Simulation summary

Crystal & Space group & Case & Theory & Remark & Result & measured \\
\hline
NbW2Mo3 & C2/m & (100) surface, 19.0 Å film & r2SCAN meta-GGA & - & surface formation energy 3.91 J/m^2 & - \\
GaSbSe2Te & #160 & - & SevenNet-0 (machine-learned potential) & doubtful: it includes the strain energy of another functional's geometry & heat of formation -0.28 eV/atom & - \\
RuCuAl2 & P4/mmm & (110) surface, 4.3 Å film & SevenNet-l3i5 (machine-learned potential) & - & surface formation energy 1.57 J/m^2 & - \\
2H-zinc monosulfide & - & (10-10)-oriented surface, 13.1 Å film & r2SCAN meta-GGA & - & EA 3.42 eV & ZnS (phase not stated): electron affinity 3.9 eV (300 K) \\
zinc-blende titanium(IV) carbide & #216 & As dopant on a C site, 1 in 16 & PW91 & doubtful & total spin magnetic moment of the cell 0.440 Bohr magnetons; highest spin magnetic moment among all atomic sites 0.037 Bohr magnetons & - \\
ZnSn2O5 & Cmcm & - & LAK & doubtful: it includes the strain energy of another functional's geometry & heat of formation -1.89 eV/atom & - \\
AlGaInLuO6 & #8 & - & r2SCAN meta-GGA & doubtful: it includes the strain energy of another functional's geometry & heat of formation -2.72 eV/atom & - \\
MoReSn2S8 & P3m1 & neutral S vacancy (site 7 of 8), 36-atom cell, from the pure elements & PET-OMAD-S (machine-learned potential) & doubtful: it includes the strain energy of another functional's geometry & defect formation enthalpy ΔHf 1.15 eV & - \\